First-principles data

According to RPBE, vacancy-mediated Mg diffusion on the Ir sublattice in face-centered cubic Ir (path: the lowest for long-range travel) (remark: the same calculation in PBEsol missed its lab check) has a migration volume (positive if pressure raises the barrier) of 3.5 Å³, a slope of the migration barrier with tensile biaxial strain in the (111) plane (minimum over orientations) of -146 meV/%, a slope of the migration barrier with tensile biaxial strain in the (111) plane (maximum over orientations) of -72 meV/%, a slope of the migration barrier with tensile strain under uniaxial stress along [100] (minimum over orientations) of -181 meV/% and a slope of the migration barrier with tensile strain under uniaxial stress along [100] (maximum over orientations) of 62 meV/%.

At the r2SCAN on r2SCAN+rVV10 geometries level, a C atom (in C4H10Al; bonded to 3 H and C; one of 2 alike) of reacted AlEt3 (split into C4H10Al (on Ge) and C2H5 (on Si)) on clean p(2×2)-reconstructed Si0.5Ge0.5(100) surface with asymmetric dimers (areal coverage of 0.82 per square nanometer) (remark: one random arrangement of the alloy; other products may be lower) shows a Bader charge of C (ground state) of 0.01 e, a Bader charge of C (with the core hole, counting its charge) of -1.10 e, an adsorbate's gain of Bader electrons with the core hole (which overstates the charge transfer) of 0.13 and a range of the initial-state C 1s shifts over the like atoms (highest less lowest) of 0.08 eV.

At the RPBE level, the Al adatom on Al-terminated D022 Al3Nb(110) (ideal cut, lowest-energy termination) (remark: not checked against measurements) shows an effective formation energy (against the bulk, stoichiometric crystal at 300 °C) of 0.57 eV.

At the PBEsol ΔSCF on HSE06 geometries level, a Si atom (bonded to 1 F at 1.66 Å, 1 N at 1.73 Å and 2 Si at 2.33 to 2.37 Å; bonded to the added F; 1.3 Å into the Si from the interface) at a regular Si-Si bond with added 2 F (charge 0; 1.3 Å into the Si from the interface) in a stack of nitrided SiO2 on Si(001) (remark: atoms' shifts narrowly missed their lab check; one small model of the interface; the frozen core made Si's shifts 12% too large in test molecules) shows a core-level Si 2p binding-energy shift (relative to the mean line inside the Si without the defect) of 1.68 eV, an initial-state part of the Si 2p shift (relative to the mean line inside the Si without the defect) of 1.12 eV and a final-state (screening) part of the Si 2p shift (relative to the mean line inside the Si without the defect) of 0.56 eV.

At the r2SCAN+SOC level, orthorhombic Tl11Cd2Cs5 in Amm2 (relaxed using the r2SCAN functional, a the shortest axis and b the longest) shows a ballistic conductance per area (across the (111) plane) of 0.0975 ×10¹⁵ S/m².

According to r2SCAN+rVV10, AlMe3 adsorbed on hydroxylated bixbyite In2O3(111), with 3.4 bridging OH per nm² (coverage 0.56 per nm², intact) (remark: not checked against measurements; at best metastable, as a reacted form is lower in r2SCAN+rVV10) has an adsorption energy (against half a free Al2Me6 molecule) of -1.63 eV.

According to HSE06-D3(BJ)//r2SCAN+rVV10, an inhibitor layer of pinacolborane (bound by HBpin + H* → BC6H12O2* + H2) on OH-terminated amorphous Al2O3 (7.2 OH nm⁻²) (surface cell area 1.11 nm²) (remark: r2SCAN+rVV10 missed its lab check on layers' densities and losses; one patch of a glass that a learned potential made; the slab has a lower form) has a saturation coverage (until sites run out or further molecules gain over 0.6 eV less than the first) of 2.7 molecules per nm².

According to HSE06-D3(BJ)//r2SCAN+rVV10, the ligand transfer F* + BCl3 → Cl* + BFCl2, which hands Cl to a top Zr atom (originally bonded to 5 F and 3 O; already with 2 Cl in place of as many F) on F-terminated m-ZrO2(-111) (18.0 F nm⁻²) (1.33 nm² supercell) (remark: not checked against measurements; the starting surface has a lower form; the surface is metastable, as it has a lower form) has an adsorption energy before reaction (negative if bound) of -0.58 eV.

At the rev-vdW-DF2//r2SCAN+rVV10 level, the reaction Hf(NMe2)4 → C8H23HfN4* + H* (by C-H scission; Hf(NMe2)4 = tetrakis(dimethylamido)hafnium) at a full inhibitor layer of butanoic acid (bound by nPrCOOH → C4H7O2* + ½ H2; 6.3 per nm²) on bare (0001) face of ruthenium (surface cell area 1.57 nm²) (remark: not checked against measurements; from a constrained structure, not a true saddle; the inhibitors move aside, over an unknown barrier) shows a transition-state energy (relative to the separated reactants) of 7.16 eV, an activation barrier (from the adsorbed state) of 7.64 eV and a shift of the transition-state energy by the inhibitor (inhibited less uninhibited surface, each at its best site) of 10.00 eV.

At the ωB97X-D3(BJ) level, gaseous Sr(C5Me5)2⁺ (doublet, cation of: bis(pentamethylcyclopentadienyl)strontium) shows a Hirshfeld charge on the Sr atom of 0.70 e, a least positive Hirshfeld charge on one pentamethylcyclopentadienyl ligand of -0.17 e, a most positive Hirshfeld charge on one pentamethylcyclopentadienyl ligand of 0.48 e, a Hirshfeld spin population on the Sr atom of 0.05, a lowest Hirshfeld spin population on one pentamethylcyclopentadienyl ligand of 0.00 and a highest Hirshfeld spin population on one pentamethylcyclopentadienyl ligand of 0.95.

At the ωB97X-D3(BJ) level, gaseous Hf(OiPr)3 (name: triisopropoxohafnium) shows a Hf-O distance (center to ligand) of 1.931 Å, a smallest O-Hf-O angle of 119 degrees and a largest O-Hf-O angle of 120 degrees.

According to rev-vdW-DF2//r2SCAN+rVV10, the etch step NF3(g) → F (on 2 Hf) + NF2 (on 1 Hf) (NF3 breaking its N-F bond) on bare monoclinic HfO2(001) (1.06 nm² cell) (remark: not checked against measurements; the surface is metastable, as it has a lower form) has an activation barrier (from the adsorbed state) of 0.04 eV, a transition-state energy (relative to the separated reactants) of -0.29 eV and an overall barrier (largest rise from any state to a later one) of 0.04 eV.

According to HSE06 on r2SCAN geometries, an In atom (bonded to 5 O; 3.52 Å from the defect) at an O vacancy (charge +2; the missing O was bonded to 1 Ga and 3 Zn; nearest metals Zn at 1.8 Å, Ga at 2.0 Å, Zn at 2.8 Å, Zn at 2.8 Å and In at 3.5 Å) in amorphous InGaZnO4 with a low mass density of 5.24 g cm⁻³ (remark: such values missed their lab check, which had only other elements; a learned potential made the glass; includes a lasting rearrangement of the glass) has a quadrupole coupling C_Q of ¹¹⁵In of 250 MHz.

According to RPBE on rescaled r2SCAN geometries, an unsupported nanowire of diameter 0.79 nm with its axis along [110], made of cubic Mo in Im-3m (periodic cell of 14 atoms, current parallel to the wire, at 300 K) (remark: not checked against measurements) has a ballistic conductance of 7.42 G₀, a ballistic conductance per cross-sectional area of 1.15 ×10¹⁵ S/m², a ratio to the bulk's ballistic conductance per area of 0.988, a ratio to the bulk's conductivity (at the same constant relaxation time) of 0.385 and a share of the ballistic conductance in the majority spin channel of 36 %.

According to rev-vdW-DF2, *CHNH → *CNH + *H on Mo3Si(110) (Si-terminated) has a C-H distance in the transition state (breaking bond) of 1.80 Å, a magnitude of the transition state's imaginary frequency (rigid slab) of 449 cm-1, a net Bader charge on the adsorbate in the transition state of -1.30 e and a zero-point correction to the forward barrier of -0.15 eV.

At the LAK on r2SCAN geometries level, a Ga atom (neighbours O at 1.82, 1.84 and 1.89 Å; nearest metal Ga at 2.88 Å; 1.65 Å from the defect) with the most spin in its sphere at an O vacancy (charge +1; the missing O was bonded to 1 In and 3 Ga; nearest metals Ga at 1.6 Å, Ga at 1.8 Å, Ga at 2.3 Å, In at 2.4 Å and Ga at 3.2 Å) in a-InGaZnO (In:Ga:Zn = 1:3:2) (remark: a learned potential made the glass; this form is never the stable one in HSE06) shows a net s spin on the atom (in its PAW sphere) of 0.035 electrons, a net p spin on the atom (in its PAW sphere) of 0.064 electrons and a net d spin on the atom (in its PAW sphere) of 0.019 electrons.